With GGA-PBEsol, we obtain for Y2C3N6 in C2/m a bulk modulus B of 109 GPa. With PET-OMAD-S (machine-learned potential), we obtain for Au4PdCa5 in P4/mmm a lowest Γ-point phonon frequency excluding acoustic modes (imaginary reported as negative) of 32.47 1/cm. With PET-MAD-S 1.6 (machine-learned potential), we obtain for In5AuPd6 in Immm a V/N of 17.2 Å3/atom. Calculations on SrEuAu2Zn4Ge2 in Amm2 with PBEsol+SOC yield a theoretical E_gap of 0.00 eV.